Q: What does r2SCAN give for Sc₆P₂OS₃ in C2/m?
A: The occupation n_3p per S atom is 4.8 and the S 3p-band center vs. E_F (occupied states) is -5.24 eV.

Q: What does r2SCAN give for Ni₄CoFeS₈ in F4̄3m?
A: The occupation n_3d per Ni atom is 8.5, the Ni 3d-band center vs. E_F (occupied states) is -2.58 eV, the occupation n_3d per Co atom is 7.5, the Co 3d-band center vs. E_F (occupied states) is -2.57 eV, the occupation n_3d per Fe atom is 6.4 and the Fe 3d-band center vs. E_F (occupied states) is -3.27 eV.

Task: estimate the r2SCAN result for Mg₂Ir₃P in R3̄m.
Answer: occupation n_5d per Ir atom 8.2, Ir 5d-band center vs. E_F (occupied states) -2.94 eV, occupation n_3p per P atom 3.5 and P 3p-band center vs. E_F (occupied states) -5.84 eV

Q: What does r2SCAN give for WCo₃ in I4/mmm?
A: The occupation n_5d per W atom is 5.0, the W 5d-band center vs. E_F (occupied states) is -3.64 eV, the occupation n_3d per Co atom is 7.8 and the Co 3d-band center vs. E_F (occupied states) is -2.27 eV.

Task: estimate the r2SCAN result for Ti₂Zn₂Al in Cmmm.
Answer: occupation n_3d per Ti atom 3.1, Ti 3d-band center vs. E_F (occupied states) -1.50 eV, occupation n_3d per Zn atom 9.9, Zn 3d-band center vs. E_F (occupied states) -7.43 eV, occupation n_3p per Al atom 2.8 and Al 3p-band center vs. E_F (occupied states) -3.03 eV

Q: What does r²SCAN+rVV10 give for CuI in P4/nmm?
A: The occupation n_3d per Cu atom is 9.9, the occupied Cu 3d band center relative to the valence band maximum is -1.92 eV, the occupation n_5p per I atom is 5.4 and the occupied I 5p band center relative to the valence band maximum is -3.74 eV.

Task: estimate the r2SCAN result for YFe₄Ge₆ in I4̄2m.
Answer: occupation n_4p per Ge atom 2.7 and Ge 4p-band center vs. E_F (occupied states) -3.62 eV

Q: What does r²SCAN+rVV10 give for Ca₄YTe₅ in I4/mmm?
A: The occupation n_4d per Y atom is 2.2, the occupation n_5s per Te atom is 1.8, the Te 5s-band center vs. E_F (occupied states) is -12.30 eV, the occupation n_5p per Te atom is 5.2 and the Te 5p-band center vs. E_F (occupied states) is -3.88 eV.

Task: estimate the r²SCAN+rVV10 result for CsAuI2Br2 in P21/c.
Answer: occupation n_4p per Br atom 5.4 and occupied Br 4p band center relative to the valence band maximum -1.93 eV

Task: estimate the r2SCAN result for Y3Pt4Ge13 in R3c.
Answer: occupation n_4d per Y atom 2.1, Y 4d-band center vs. E_F (occupied states) -3.83 eV, occupation n_5d per Pt atom 8.9, Pt 5d-band center vs. E_F (occupied states) -4.69 eV, occupation n_4s per Ge atom 1.5 and Ge 4s-band center vs. E_F (occupied states) -8.85 eV

Q: What does r2SCAN give for Yb4Os7Ge6 in Im-3m?
A: The occupation n_5d per Yb atom is 2.3, the Yb 5d-band center vs. E_F (occupied states) is -3.88 eV, the occupation n_4f per Yb atom is 13.4, the Yb 4f-band center vs. E_F (occupied states) is -0.86 eV, the occupation n_5d per Os atom is 7.0 and the Os 5d-band center vs. E_F (occupied states) is -2.46 eV.

Task: estimate the r2SCAN result for Sr₃Ga₂Ge₃ in Cmcm.
Answer: occupation n_4s per Ga atom 1.2, Ga 4s-band center vs. E_F (occupied states) -6.92 eV, occupation n_4p per Ga atom 2.3, Ga 4p-band center vs. E_F (occupied states) -3.74 eV, occupation n_4s per Ge atom 1.5 and Ge 4s-band center vs. E_F (occupied states) -8.25 eV